Simulation summary

1. Co₃Cu₃Sn₂ (Amm2), -4.5% biaxial (001) strain at constant perpendicular cell length: SevenNet-l3i5 (machine-learned potential) strain energy 57.81 meV/atom, half-trace of the in-plane stress tensor (compression negative) -17.00 GPa
2. Co₂IrPd₂Si₅ (P4mm): PBEsol ΔH_f -0.41 eV per atom
3. B₅N₆Sc (P-62m): r2SCAN+D3(BJ) average volume per atom 9.5 A^3/atom
4. O₄TiW (Cmmm), pressurized to 5 GPa: PBEsol calculated band gap 0.00 eV